Computed values

DFT-r2SCAN predicts that Y2ScMgC (space group P4/mmm, No. 123) has an interband ε2 (0.5 eV) of 22, an interband ε2 (0.75 eV) of 20, an interband ε2 (1 eV) of 17, an interband ε2 (1.25 eV) of 19, an interband ε2 (1.5 eV) of 14 and an interband ε2 (2 eV) of 15. r2SCAN+rVV10 predicts that ordered Hg0.5Cd0.5Te0.5Se0.5 (space group R3m, No. 160) has an interband ε2 (3 eV) of 7.3 and an interband ε2 (5 eV) of 7.9.